Computed values

- Cs2PdF6 [Fm-3m, #225], (110) surface, slab thickness = 6.3 Å: DFT-PBEsol EA 4.77 eV
- Ge2ScSbTe5 [Cm, #8], (010) surface, slab thickness = 11.9 Å: DFT-r2SCAN EA 3.90 eV
- HfSiO4 [Cmmm, #65], (010) surface, slab thickness = 9.7 Å: BLYP EA 5.35 eV
- BN [Fmm2, #42], 2D sheet, 3 layers thick: DFT-r2SCAN EA 1.54 eV [lab value: BN (cubic, F-43m): electron affinity = -0.3 eV]
- MgZnO2 [P4/mmm], (110) surface, 4.2 Å film: DFT-PBEsol EA 3.36 eV
- CuGaBr4 [P2/m, #10], 2D sheet, 2 layers thick: DFT-r2SCAN EA 4.85 eV
- LiOH [P4/nmm, #129], 2D sheet, 2 layers thick: DFT-PBE EA 0.71 eV
- CdZnSeTe [R3m, #160], (11-20) surface, slab thickness = 6.4 Å: DFT-PBEsol EA 3.87 eV
- InGaPSb [P3m1, #156], (11-20) surface, slab thickness = 6.4 Å: DFT-r2SCAN EA 4.59 eV
- ZrSn3Se8 [P-3m1, #164], 2D sheet, 1L: LAK EA 5.62 eV
- C2/c clinoferrosilite (FeSiO3), (001) surface, slab thickness = 9.9 Å: DFT-PBE EA 4.67 eV
- As2Sb2SeTe5 [Pm, #6], 2D sheet, 1L: PBE+D3 (remark: doubtful) EA 4.03 eV